Calculated properties

With r2SCAN+rVV10, we obtain for the reaction GaCl3(g) → GaCl2* + Cl* (dissociative adsorption; GaCl2 goes to the Sb atom and Cl to the In atom) at two bonded surface atoms (bare In and bare Sb) on bare InSb(110) (1.80 nm² slab cell) a transition-state interatomic distance of the Ga–Sb bond made in the reaction of 2.55 Å, a transition-state interatomic distance of the Cl–In bond made in the reaction of 2.45 Å, a d(Ga–Cl) at the TS (bond cleaved) of 3.33 Å and a lower limit of the transition-state imaginary frequency of 61 1/cm.